Calculated properties

Y2CuSe4 [P21/m] by r2SCAN => average Y Bader charge 1.96 e, average Cu Bader charge 0.34 e, average Se Bader charge -1.07 e
C36H34O2 [P-1, #2] by r2SCAN+rVV10 => average C Bader charge 0.03 e, average H Bader charge 0.04 e, average O Bader charge -1.17 e
Pb2Cu3B4O11 [P2/c, #13] by r2SCAN+U => average Pb Bader charge 1.42 e, average Cu Bader charge 1.21 e, average B Bader charge 2.42 e, average O Bader charge -1.47 e
MgIrB4 [Pbam, #55] by r2SCAN => average Mg Bader charge 1.73 e, average Ir Bader charge -0.41 e, average B Bader charge -0.33 e
Ti2CoNiRh2Al2 [P-4m2] by r2SCAN => average Ti Bader charge 1.47 e, average Co Bader charge -0.92 e, average Ni Bader charge -1.00 e, average Rh Bader charge -2.22 e, average Al Bader charge 1.72 e
Ta2V3B6 [Cmmm, #65] by r2SCAN => average Ta Bader charge 1.15 e, average V Bader charge 1.14 e, average B Bader charge -0.95 e
AgAl5S8 [F-43m] by r2SCAN => average Ag Bader charge 0.42 e, average Al Bader charge 2.35 e, average S Bader charge -1.52 e
WMo2Mn5B2 [P4/mbm, #127] by r2SCAN => average W Bader charge -0.10 e, average Mo Bader charge 0.49 e, average Mn Bader charge 0.22 e, average B Bader charge -0.99 e
A-site-ordered perovskite EuCu3Fe4O12 by r2SCAN+U => average Eu Bader charge 2.07 e, average Cu Bader charge 1.28 e, average Fe Bader charge 1.93 e, average O Bader charge -1.13 e
Y3AlTe [C2/m, #12] by r2SCAN+rVV10 => average Y Bader charge 1.30 e, average Al Bader charge -2.19 e, average Te Bader charge -1.72 e
K3Co2Cl2F5 [Imm2, #44] by r2SCAN+U => average K Bader charge 0.87 e, average Co Bader charge 1.49 e, average Cl Bader charge -0.76 e, average F Bader charge -0.82 e
Ca3Pd2As3 [Cmcm, #63] by r2SCAN => average Ca Bader charge 1.43 e, average Pd Bader charge -0.71 e, average As Bader charge -0.95 e